Simulation summary

1. In$_{3}$GaTe$_{2}$SeS in Cm: r2SCAN+D3(BJ) electron effective mass 0.17 m_e
2. B$_{2}$NP in P3m1: GFN1-xTB (tight binding) electron effective mass 0.74 m_e
3. Hg$_{2}$Mg$_{2}$Se$_{3}$Te in P-4m2: WC electron effective mass 0.06 m_e
4. Mg$_{2}$LiInS$_{4}$ in I-42m: DFT (PBEsol) electron effective mass 0.30 m_e
5. InGaS3 in P21/m: optB88-vdW (remark: doubtful) electron effective mass 0.44 m_e
6. KNaAu2Te2 in Amm2: hybrid DFT (HSE06) electron effective mass 0.46 m_e
7. Li$_{2}$CdSnSe$_{2}$Te$_{2}$ in C2: hybrid DFT (HSE06) electron effective mass 0.18 m_e
8. KIn$_{3}$Br$_{4}$ in Cmmm: DFT (r2SCAN) (remark: doubtful) electron effective mass 0.33 m_e
9. NaGaSe$_{2}$O$_{8}$ in C2/m: HSE12s electron effective mass 0.49 m_e
10. NaK$_{2}$I$_{3}$ in I4/mmm: DFT (LDA) electron effective mass 0.30 m_e
11. BaPbC$_{4}$N$_{4}$S$_{4}$ in C2: DFT (r2SCAN) (remark: doubtful) electron effective mass 1.75 m_e
12. Lu$_{2}$AlGaW$_{2}$O$_{12}$ in P-3: mBEEF electron effective mass 1.28 m_e
13. Na2AuPO4 in I-42m: DFT (PBEsol) electron effective mass 0.45 m_e
14. In$_{2}$Se$_{5}$ in I4/m: DFT (PBEsol) electron effective mass 0.18 m_e
15. Ga$_{3}$AlAs$_{3}$Sb in Amm2: DFT (r2SCAN) electron effective mass 0.10 m_e
16. CsRbAgCl7 in I-4m2: DFT (r2SCAN) electron effective mass 0.51 m_e
17. ScIn$_{2}$Ga$_{2}$N$_{5}$ in R3m: r2SCAN+D3(BJ) electron effective mass 0.18 m_e
18. BaSr$_{2}$CaSe$_{4}$ in Cmmm: DFT (r2SCAN) (remark: doubtful) electron effective mass 0.41 m_e
19. MgSnS$_{2}$ in P6$_{3}$mc: MS2 electron effective mass 0.43 m_e
20. AgAu$_{2}$TeSe$_{3}$I in Cm: DFT (PBEsol) electron effective mass 0.16 m_e
21. NaRhS$_{2}$ in R-3m: DFT (PBEsol) electron effective mass 0.27 m_e
22. Te$_{3}$Se$_{5}$O$_{18}$ in R3: r2SCAN+D3(BJ) electron effective mass 3.29 m_e
23. Ga$_{2}$Al$_{2}$B$_{2}$Sb$_{3}$P$_{3}$ in C2: DFT (LDA) electron effective mass 0.29 m_e
24. RbLi2InCl6 in R-3: DFT (r2SCAN) electron effective mass 0.89 m_e
25. Ca3Al2GaSi2NbO14 in C2: DFT (r2SCAN) (remark: doubtful) electron effective mass 2.43 m_e
26. Pb$_{3}$Zn$_{2}$S$_{5}$ in R-3m: DFT (r2SCAN) electron effective mass 0.25 m_e
27. Cs$_{2}$SrCdBi$_{2}$ in P-4m2: hybrid DFT (HSE06) electron effective mass 0.10 m_e
28. CdAlGaSe3Te in P1: DFT (r2SCAN) electron effective mass 0.19 m_e
29. H2GaBr5 in P1: rev-vdW-DF2 electron effective mass 0.62 m_e
30. K$_{2}$HOCl in P2$_{1}$/m: DFT (r2SCAN) electron effective mass 0.47 m_e
31. Ca4AsSe2Cl in I4/mmm: WC (remark: doubtful) electron effective mass 0.41 m_e
32. Pb2AlNbO6 in I4/m: DFT (LDA) electron effective mass 0.55 m_e